Y2BC2 (space group I4/mmm) by r²SCAN → electrical resistivity of a square nanowire 8 nm wide at 300 K (r2SCAN, with any SOC correction) 22.8 uOhm cm, Drude scattering time τ at 300 K 9.6 fs, electrical resistivity due to phonon scattering at 77 K in the Ziman approximation, using r2SCAN with any correction for spin-orbit interaction 2.86 uOhm cm, r2SCAN plasma frequency 4.06 eV, relative increase in electron-phonon resistivity with temperature at 300 K in r²SCAN (spin-orbit correction included, if any) 0.444 % per K, ρ_max/ρ_min over directions (r2SCAN, SOC-corrected where applicable) 3.29
MgSc2S3 (space group I4/mmm), spin-orbit: if heavy by r²SCAN → electrical resistivity of a square nanowire 8 nm wide at 300 K (r2SCAN, with any SOC correction) 40.7 uOhm cm
Y4Al2O (space group I4/mmm) by r²SCAN → electrical resistivity of a square nanowire 8 nm wide at 300 K (r2SCAN, with any SOC correction) 146.3 uOhm cm, τ_Drude (300 K, r2SCAN, SOC-corrected where applicable) 17.0 fs, resistivity due to phonon scattering at 77 K, calculated with Ziman's formula 20.05 uOhm cm, plasma energy ħω_p calculated with r2SCAN, including any SOC shift 1.60 eV, relative increase in electron-phonon resistivity with temperature at 300 K in r²SCAN (spin-orbit correction included, if any) 0.358 % per K, ρ_max/ρ_min over directions (r2SCAN, SOC-corrected where applicable) 1.54
Zr2TiC3 (space group P-3m1) by r²SCAN → electrical resistivity of a square nanowire 8 nm wide at 300 K (r2SCAN, with any SOC correction) 49.7 uOhm cm, τ_Drude (300 K, r2SCAN, SOC-corrected where applicable) 23.6 fs, electrical resistivity due to phonon scattering at 77 K in the Ziman approximation, using r2SCAN with any correction for spin-orbit interaction 0.87 uOhm cm, plasma energy ħω_p calculated with r2SCAN, including any SOC shift 3.45 eV, relative increase in electron-phonon resistivity with temperature at 300 K in r²SCAN (spin-orbit correction included, if any) 0.508 % per K, ρ_max/ρ_min over directions (r2SCAN, SOC-corrected where applicable) 1.11
TbAl2Ge2 (space group P-3m1) by r²SCAN → electrical resistivity of a square nanowire 8 nm wide at 300 K (r2SCAN, with any SOC correction) 23.1 uOhm cm, Drude scattering time τ at 300 K 11.5 fs, electrical resistivity due to phonon scattering at 77 K in the Ziman approximation, using r2SCAN with any correction for spin-orbit interaction 3.11 uOhm cm, r2SCAN plasma frequency 4.81 eV, relative increase in electron-phonon resistivity with temperature at 300 K in r²SCAN (spin-orbit correction included, if any) 0.363 % per K, ρ_max/ρ_min over directions (r2SCAN, SOC-corrected where applicable) 8.65
Sc4GeS3 (space group I4/mmm) by r²SCAN → electrical resistivity of a square nanowire 8 nm wide at 300 K (r2SCAN, with any SOC correction) 35.4 uOhm cm, Drude scattering time τ at 300 K 10.6 fs, electrical resistivity due to phonon scattering at 77 K in the Ziman approximation, using r2SCAN with any correction for spin-orbit interaction 2.43 uOhm cm, r2SCAN plasma frequency 4.59 eV, relative increase in electron-phonon resistivity with temperature at 300 K in r²SCAN (spin-orbit correction included, if any) 0.383 % per K, ρ_max/ρ_min over directions (r2SCAN, SOC-corrected where applicable) 1.03
NiSi2 (space group Fm-3m) by r²SCAN → electrical resistivity of a square nanowire 8 nm wide at 300 K (r2SCAN, with any SOC correction) 23.1 uOhm cm, τ_Drude (300 K, r2SCAN, SOC-corrected where applicable) 14.6 fs, electrical resistivity due to phonon scattering at 77 K in the Ziman approximation, using r2SCAN with any correction for spin-orbit interaction 1.43 uOhm cm, plasma energy ħω_p calculated with r2SCAN, including any SOC shift 5.36 eV, relative increase in electron-phonon resistivity with temperature at 300 K in r²SCAN (spin-orbit correction included, if any) 0.391 % per K, ρ_max/ρ_min over directions (r2SCAN, SOC-corrected where applicable) 1.00
Zr3Cu4Si2 (space group P-62m) by r²SCAN → electrical resistivity of a square nanowire 8 nm wide at 300 K (r2SCAN, with any SOC correction) 94.9 uOhm cm, τ_Drude (300 K, r2SCAN, SOC-corrected where applicable) 13.7 fs, electrical resistivity due to phonon scattering at 77 K in the Ziman approximation, using r2SCAN with any correction for spin-orbit interaction 10.67 uOhm cm, plasma energy ħω_p calculated with r2SCAN, including any SOC shift 2.15 eV, temperature coefficient of the phonon-limited resistivity at 300 K 0.374 % per K, ρ_max/ρ_min over directions (r2SCAN, SOC-corrected where applicable) 1.23
RbAgCd2 (space group R3m) by r²SCAN → electrical resistivity of a square nanowire 8 nm wide at 300 K (r2SCAN, with any SOC correction) 21.8 uOhm cm, Drude scattering time τ at 300 K 10.0 fs, electrical resistivity due to phonon scattering at 77 K in the Ziman approximation, using r2SCAN with any correction for spin-orbit interaction 4.23 uOhm cm, r2SCAN plasma frequency 5.22 eV, relative increase in electron-phonon resistivity with temperature at 300 K in r²SCAN (spin-orbit correction included, if any) 0.338 % per K, ρ_max/ρ_min over directions (r2SCAN, SOC-corrected where applicable) 9.97
Sr2Ni5Zn5 (space group Cmmm), spin-orbit: if heavy by r²SCAN → electrical resistivity of a square nanowire 8 nm wide at 300 K (r2SCAN, with any SOC correction) 26.7 uOhm cm
Y2RuCd (space group P4/mmm) by r²SCAN → electrical resistivity of a square nanowire 8 nm wide at 300 K (r2SCAN, with any SOC correction) 24.2 uOhm cm, τ_Drude (300 K, r2SCAN, SOC-corrected where applicable) 10.7 fs, electrical resistivity due to phonon scattering at 77 K in the Ziman approximation, using r2SCAN with any correction for spin-orbit interaction 4.02 uOhm cm, plasma energy ħω_p calculated with r2SCAN, including any SOC shift 4.78 eV, relative increase in electron-phonon resistivity with temperature at 300 K in r²SCAN (spin-orbit correction included, if any) 0.346 % per K, electrical resistivity anisotropy ratio (max/min) 1.57
Ti3MoAl2 (space group P-3m1) by r²SCAN → electrical resistivity of a square nanowire 8 nm wide at 300 K (r2SCAN, with any SOC correction) 106.3 uOhm cm, τ_Drude (300 K, r2SCAN, SOC-corrected where applicable) 32.1 fs, electrical resistivity due to phonon scattering at 77 K in the Ziman approximation, using r2SCAN with any correction for spin-orbit interaction 6.93 uOhm cm, plasma energy ħω_p calculated with r2SCAN, including any SOC shift 1.59 eV, relative increase in electron-phonon resistivity with temperature at 300 K in r²SCAN (spin-orbit correction included, if any) 0.385 % per K, ρ_max/ρ_min over directions (r2SCAN, SOC-corrected where applicable) 1.15
NaAl2Ge2 (space group P63/mmc) by r²SCAN → electrical resistivity of a square nanowire 8 nm wide at 300 K (r2SCAN, with any SOC correction) 34.1 uOhm cm, τ_Drude (300 K, r2SCAN, SOC-corrected where applicable) 8.7 fs, resistivity due to phonon scattering at 77 K, calculated with Ziman's formula 4.87 uOhm cm, plasma energy ħω_p calculated with r2SCAN, including any SOC shift 4.40 eV, relative increase in electron-phonon resistivity with temperature at 300 K in r²SCAN (spin-orbit correction included, if any) 0.365 % per K, ρ_max/ρ_min over directions (r2SCAN, SOC-corrected where applicable) 1.09
EuGe2-type calcium disilicide (space group P-3m1) by r²SCAN → electrical resistivity of a square nanowire 8 nm wide at 300 K (r2SCAN, with any SOC correction) 55.7 uOhm cm, τ_Drude (300 K, r2SCAN, SOC-corrected where applicable) 23.6 fs, electrical resistivity due to phonon scattering at 77 K in the Ziman approximation, using r2SCAN with any correction for spin-orbit interaction 2.77 uOhm cm, plasma energy ħω_p calculated with r2SCAN, including any SOC shift 2.97 eV, relative increase in electron-phonon resistivity with temperature at 300 K in r²SCAN (spin-orbit correction included, if any) 0.398 % per K, ρ_max/ρ_min over directions (r2SCAN, SOC-corrected where applicable) 1.62
Zr3Al (space group Pm-3m) by r²SCAN → electrical resistivity of a square nanowire 8 nm wide at 300 K (r2SCAN, with any SOC correction) 54.6 uOhm cm, Drude scattering time τ at 300 K 9.5 fs, electrical resistivity due to phonon scattering at 77 K in the Ziman approximation, using r2SCAN with any correction for spin-orbit interaction 5.72 uOhm cm, r2SCAN plasma frequency 3.75 eV, relative increase in electron-phonon resistivity with temperature at 300 K in r²SCAN (spin-orbit correction included, if any) 0.360 % per K, ρ_max/ρ_min over directions (r2SCAN, SOC-corrected where applicable) 1.00
Sc8N5 (space group R-3m) by r²SCAN → electrical resistivity of a square nanowire 8 nm wide at 300 K (r2SCAN, with any SOC correction) 36.6 uOhm cm, τ_Drude (300 K, r2SCAN, SOC-corrected where applicable) 15.0 fs, electrical resistivity due to phonon scattering at 77 K in the Ziman approximation, using r2SCAN with any correction for spin-orbit interaction 1.99 uOhm cm, plasma energy ħω_p calculated with r2SCAN, including any SOC shift 3.06 eV, relative increase in electron-phonon resistivity with temperature at 300 K in r²SCAN (spin-orbit correction included, if any) 0.451 % per K, ρ_max/ρ_min over directions (r2SCAN, SOC-corrected where applicable) 9.85
Ba2PdGa7 (space group P4mm), spin-orbit: if heavy by r²SCAN → electrical resistivity of a square nanowire 8 nm wide at 300 K (r2SCAN, with any SOC correction) 39.7 uOhm cm
MoCrAl2B2 (space group Amm2) by r²SCAN → electrical resistivity of a square nanowire 8 nm wide at 300 K (r2SCAN, with any SOC correction) 35.3 uOhm cm, τ_Drude (300 K, r2SCAN, SOC-corrected where applicable) 29.8 fs, electrical resistivity due to phonon scattering at 77 K in the Ziman approximation, using r2SCAN with any correction for spin-orbit interaction 2.36 uOhm cm, plasma energy ħω_p calculated with r2SCAN, including any SOC shift 2.27 eV, relative increase in electron-phonon resistivity with temperature at 300 K in r²SCAN (spin-orbit correction included, if any) 0.446 % per K, ρ_max/ρ_min over directions (r2SCAN, SOC-corrected where applicable) 7.25
Zr2Be2Zn (space group P4/mbm), spin-orbit: if heavy by r²SCAN → electrical resistivity of a square nanowire 8 nm wide at 300 K (r2SCAN, with any SOC correction) 98.1 uOhm cm
La2Pd4GaGe3 (space group P-4m2) by r²SCAN → electrical resistivity of a square nanowire 8 nm wide at 300 K (r2SCAN, with any SOC correction) 53.4 uOhm cm, τ_Drude (300 K, r2SCAN, SOC-corrected where applicable) 5.1 fs, electrical resistivity due to phonon scattering at 77 K in the Ziman approximation, using r2SCAN with any correction for spin-orbit interaction 10.81 uOhm cm, r2SCAN plasma frequency 4.27 eV, relative increase in electron-phonon resistivity with temperature at 300 K in r²SCAN (spin-orbit correction included, if any) 0.345 % per K, ρ_max/ρ_min over directions (r2SCAN, SOC-corrected where applicable) 2.13
Ca2ScO3 (space group Immm) by r²SCAN → electrical resistivity of a square nanowire 8 nm wide at 300 K (r2SCAN, with any SOC correction) 38.5 uOhm cm, τ_Drude (300 K, r2SCAN, SOC-corrected where applicable) 11.5 fs, electrical resistivity due to phonon scattering at 77 K in the Ziman approximation, using r2SCAN with any correction for spin-orbit interaction 1.28 uOhm cm, plasma energy ħω_p calculated with r2SCAN, including any SOC shift 4.23 eV, relative increase in electron-phonon resistivity with temperature at 300 K in r²SCAN (spin-orbit correction included, if any) 0.442 % per K, ρ_max/ρ_min over directions (r2SCAN, SOC-corrected where applicable) 1.17
Ti3ZnN (space group Cmcm) by r²SCAN → electrical resistivity of a square nanowire 8 nm wide at 300 K (r2SCAN, with any SOC correction) 28.9 uOhm cm, τ_Drude (300 K, r2SCAN, SOC-corrected where applicable) 10.5 fs, electrical resistivity due to phonon scattering at 77 K in the Ziman approximation, using r2SCAN with any correction for spin-orbit interaction 4.48 uOhm cm, plasma energy ħω_p calculated with r2SCAN, including any SOC shift 3.25 eV, relative increase in electron-phonon resistivity with temperature at 300 K in r²SCAN (spin-orbit correction included, if any) 0.401 % per K, electrical resistivity anisotropy ratio (max/min) 6.02
YAlC (space group Cmcm) by r²SCAN → electrical resistivity of a square nanowire 8 nm wide at 300 K (r2SCAN, with any SOC correction) 41.1 uOhm cm, τ_Drude (300 K, r2SCAN, SOC-corrected where applicable) 28.8 fs, electrical resistivity due to phonon scattering at 77 K in the Ziman approximation, using r2SCAN with any correction for spin-orbit interaction 1.87 uOhm cm, plasma energy ħω_p calculated with r2SCAN, including any SOC shift 2.77 eV, relative increase in electron-phonon resistivity with temperature at 300 K in r²SCAN (spin-orbit correction included, if any) 0.459 % per K, electrical resistivity anisotropy ratio (max/min) 2.29
Ti3B4 (space group Immm) by r²SCAN → electrical resistivity of a square nanowire 8 nm wide at 300 K (r2SCAN, with any SOC correction) 15.8 uOhm cm, τ_Drude (300 K, r2SCAN, SOC-corrected where applicable) 22.7 fs, electrical resistivity due to phonon scattering at 77 K in the Ziman approximation, using r2SCAN with any correction for spin-orbit interaction 0.44 uOhm cm, plasma energy ħω_p calculated with r2SCAN, including any SOC shift 4.07 eV, relative increase in electron-phonon resistivity with temperature at 300 K in r²SCAN (spin-orbit correction included, if any) 0.505 % per K, electrical resistivity anisotropy ratio (max/min) 2.27